Formula & System & Method & Remark & Initial-state O 1s core-level binding energy shift relative to the O average in the defect-free film [eV] & Initial-state chemical shift of the O 1s XPS binding energy from the same atom's defect-free value [eV] \\
\hline
amorphous form of InGaZnO4 & O atom (neighbours In at 2.10 Å (which has 5 O), In at 2.12 Å (5 O), In at 2.13 Å (5 O); 2.85 Å from the defect) at an O vacancy (charge +2; the missing O was bonded to 1 In, 1 Ga and 1 Zn; nearest metals Zn at 2.3 Å, In at 2.6 Å, Ga at 2.7 Å, Zn at 3.2 Å and In at 3.4 Å) & r2SCAN & not checked against measurements; a learned potential made the glass; without the cell's charged background, about 0.2 eV higher per unit of positive charge; with the core hole its sign may differ & 0.23 & 0.62 \\